* SrCrO2 [Cmcm]: DFT-r2SCAN largest local moment 2.76 μB, μ_0M_s 0.00 T, FM stabilisation energy against the most favourable competing order -247 meV per magnetic atom
* monoclinic Cl5Mn2 [P2_1]: r2SCAN+U largest local moment 4.43 μB, μ_0M_s 0.00 T, FM stabilisation energy against the most favourable competing order -6 meV per magnetic atom
* monoclinic FeMnS4Tl2 [C2]: DFT-r2SCAN (remark: the magnetic order is undecided) largest local moment 3.28 μB, μ_0M_s 0.00 T, FM stabilisation energy against the most favourable competing order -422 meV per magnetic atom
* RbVBr3 [P63/mmc]: r2SCAN+U largest local moment 2.55 μB, μ_0M_s 0.00 T, FM stabilisation energy against the most favourable competing order -82 meV per magnetic atom; vs expt.: ordered moment = 1.53 μB (for V, neutron diffraction)
* monoclinic Cs3CuFeO4 [C2/c]: DFT-r2SCAN largest local moment 3.60 μB, μ_0M_s 0.00 T, FM stabilisation energy against the most favourable competing order -1 meV per magnetic atom
* tetragonal BrFe2O [P4/mmm]: r2SCAN+rVV10 largest local moment 2.84 μB, μ_0M_s 0.00 T, Fermi-level spin polarization magnitude 0.0 %, FM stabilisation energy against the most favourable competing order -43 meV per magnetic atom
* orthorhombic MnO4U [Cmmm]: PBE+U largest local moment 4.21 μB, μ_0M_s 0.71 T, FM stabilisation energy against the most favourable competing order 1 meV per magnetic atom
* monoclinic As4Ba2CoMn3 [C2/m]: DFT-r2SCAN largest local moment 3.93 μB, μ_0M_s 0.00 T, Fermi-level spin polarization magnitude 0.0 %
* rhombohedral MgMn3O12Ti3Zn [R3]: DFT-r2SCAN (remark: the magnetic order is undecided) largest local moment 4.03 μB, μ_0M_s 0.17 T, FM stabilisation energy against the most favourable competing order -38.9 meV per magnetic atom
* orthorhombic Co2O6SrY [Imm2]: DFT-r2SCAN largest local moment 2.68 μB, μ_0M_s 0.00 T, FM stabilisation energy against the most favourable competing order -49 meV per magnetic atom
* LiBaMnO3 [Cmcm]: r2SCAN+U largest local moment 3.22 μB, μ_0M_s 0.00 T, FM stabilisation energy against the most favourable competing order -34 meV per magnetic atom
* FeClF2 [P4/mmm]: r2SCAN+U largest local moment 3.96 μB, μ_0M_s 0.00 T, FM stabilisation energy against the most favourable competing order -146 meV per magnetic atom